{"compound": "Ra2MgF6(100) surface", "space_group": "I4/mmm", "system": "film 8.2 angstroms in thickness", "method": "PET-MAD-S 1.6 (machine-learned potential)", "surface energy per unit area [J m-2]": 0.58}
{"compound": "Cs2PbF6(11-20) surface", "space_group": "P-3m1", "system": "film 12.8 angstroms in thickness", "method": "HSEsol", "remark": "doubtful: it includes the strain energy of another functional's geometry", "surface energy per unit area [J m-2]": 0.22}
{"compound": "BaMgCu2(11-20) surface", "space_group": "R-3m", "system": "film 6.8 angstroms in thickness", "method": "DFT-PBEsol", "surface energy per unit area [J m-2]": 0.77}
{"compound": "Fe2PtNi(100) surface", "space_group": "I4/mmm", "system": "film 3.6 angstroms in thickness", "method": "DFT-HSE06", "remark": "doubtful: it includes the strain energy of another functional's geometry", "surface energy per unit area [J m-2]": 2.04}
{"compound": "Cs4RuO4", "space_group": "C2/m", "system": "(010) surface, 6.6 Å film", "method": "DFT-r2SCAN", "surface energy per unit area [J m-2]": 0.36}
{"compound": "CuAlSe2 (copper aluminium diselenide)", "space_group": "R3m", "system": "(11-20) surface plane, film 5.9 angstroms in thickness", "method": "MACE-MPA-0 (machine-learned potential)", "surface energy per unit area [J m-2]": 0.28}
{"compound": "Cd2HgO3(010) surface", "space_group": "Imm2", "system": "film 16.2 angstroms in thickness", "method": "DFT-HSE06", "remark": "doubtful: it includes the strain energy of another functional's geometry", "surface energy per unit area [J m-2]": 0.76}
{"compound": "Pb2Cd2S3Te(010) surface", "space_group": "Cm", "system": "film 6.1 angstroms in thickness", "method": "PET-MAD-S 1.6 (machine-learned potential)", "remark": "doubtful: the cells may differ in a second way, such as a distortion that only some of them made, so their differences needn't come from the stated change", "surface energy per unit area [J m-2]": 0.31}
{"compound": "K2CuVSe4", "space_group": "Fddd", "system": "(100) surface, 4.2 Å film", "method": "r2SCAN+rVV10", "remark": "doubtful: it includes the strain energy of another functional's geometry", "surface energy per unit area [J m-2]": 0.84}
{"compound": "BaCa(110) surface", "space_group": "P4/nmm", "system": "film 9.9 angstroms in thickness", "method": "HISS", "remark": "doubtful: it includes the strain energy of another functional's geometry", "surface energy per unit area [J m-2]": 0.38}
{"compound": "BaAs3", "space_group": "P21/c", "system": "(010) surface, 15.7 Å film", "method": "PBEsol+D3(BJ)", "remark": "doubtful: it includes the strain energy of another functional's geometry", "surface energy per unit area [J m-2]": 0.74}
{"compound": "MgHgZnTe3(010) surface", "space_group": "Cm", "system": "film 4.5 angstroms in thickness", "method": "HSEsol", "remark": "doubtful: it includes the strain energy of another functional's geometry", "surface energy per unit area [J m-2]": 0.24}
{"compound": "Nb7Mn6(10-11) surface", "space_group": "R-3m", "system": "film 12.6 angstroms in thickness", "method": "DFT-PBEsol", "surface energy per unit area [J m-2]": 2.99}
{"compound": "CuAl3(11-20) surface", "space_group": "R-3m", "system": "film 4.2 angstroms in thickness", "method": "EAM (force field)", "surface energy per unit area [J m-2]": 1.22}
{"compound": "BaMg2Ag2Ga2(10-11) surface", "space_group": "R-3m", "system": "film 11.6 angstroms in thickness", "method": "r2SCAN+SOC", "remark": "doubtful: it includes the strain energy of another functional's geometry", "surface energy per unit area [J m-2]": 0.97}
{"compound": "Ta3W2Mo3(100) surface", "space_group": "Immm", "system": "film 4.8 angstroms in thickness", "method": "EAM (force field)", "surface energy per unit area [J m-2]": 2.62}
{"compound": "SrAg2SbAs(100) surface", "space_group": "P4/nmm", "system": "film 11.5 angstroms in thickness", "method": "HISS", "remark": "doubtful: it includes the strain energy of another functional's geometry", "surface energy per unit area [J m-2]": 0.64}
{"compound": "Ba2La4As3N2(101) surface", "space_group": "I4/mmm", "system": "film 9.5 angstroms in thickness", "method": "HISS", "remark": "doubtful: it includes the strain energy of another functional's geometry", "surface energy per unit area [J m-2]": 0.68}
{"compound": "BaSiF6 (barium silicofluoride)", "space_group": "R-3m", "system": "(11-20) surface plane, film 14.4 angstroms in thickness", "method": "DFT (LDA)", "remark": "doubtful: it includes the strain energy of another functional's geometry", "surface energy per unit area [J m-2]": 0.50}
{"compound": "Y4BiTe3", "space_group": "I4/mmm", "system": "(100) surface, 9.2 Å film", "method": "DFT-r2SCAN", "surface energy per unit area [J m-2]": 0.43}
{"compound": "Sn3GeSe4(110) surface", "space_group": "P2/c", "system": "film 10.5 angstroms in thickness", "method": "WC", "remark": "doubtful: it includes the strain energy of another functional's geometry", "surface energy per unit area [J m-2]": 0.31}
{"compound": "Pb4S2SeTe(100) surface", "space_group": "C2/m", "system": "film 7.0 angstroms in thickness", "method": "DFT-PBEsol", "surface energy per unit area [J m-2]": 0.63}
{"compound": "La2Ni(110) surface", "space_group": "C2/m", "system": "film 10.5 angstroms in thickness", "method": "DFT-r2SCAN", "surface energy per unit area [J m-2]": 0.78}
{"compound": "MgScHfFe(110) surface", "space_group": "P4mm", "system": "film 6.5 angstroms in thickness", "method": "DFT-r2SCAN", "surface energy per unit area [J m-2]": 1.48}
{"compound": "InAl3As3Sb", "space_group": "Cm", "system": "(010) surface, 4.2 Å film", "method": "DFT-HSE06", "surface energy per unit area [J m-2]": 0.53}
{"compound": "La2PtGa(100) surface", "space_group": "P2_1/m", "system": "film 11.4 angstroms in thickness", "method": "r2SCAN+SOC", "remark": "doubtful: it includes the strain energy of another functional's geometry", "surface energy per unit area [J m-2]": 0.91}
{"compound": "monoclinic NiCo2Se4(001) surface", "space_group": "C2/m", "system": "film 10.5 angstroms in thickness", "method": "TM", "remark": "doubtful: it includes the strain energy of another functional's geometry", "surface energy per unit area [J m-2]": 1.41}
{"compound": "RhNi4(100) surface", "space_group": "I4/m", "system": "film 8.4 angstroms in thickness", "method": "DFT-r2SCAN", "surface energy per unit area [J m-2]": 2.57}
{"compound": "Ta4WMo5(110) surface", "space_group": "P4/mmm", "system": "film 9.0 angstroms in thickness", "method": "optPBE-vdW", "remark": "doubtful: it includes the strain energy of another functional's geometry", "surface energy per unit area [J m-2]": 2.83}
{"compound": "PtNi2Cu3(11-20) surface", "space_group": "P3m1", "system": "film 7.8 angstroms in thickness", "method": "HISS", "remark": "doubtful: it includes the strain energy of another functional's geometry", "surface energy per unit area [J m-2]": 1.47}
{"compound": "Al3As2Sb", "space_group": "Pmn21", "system": "(010) surface, 12.4 Å film", "method": "DFT (LDA)", "surface energy per unit area [J m-2]": 0.73}
{"compound": "IrAsTe(010) surface", "space_group": "P2_1/c", "system": "film 12.3 angstroms in thickness", "method": "r2SCAN+SOC", "remark": "doubtful: it includes the strain energy of another functional's geometry", "surface energy per unit area [J m-2]": 1.26}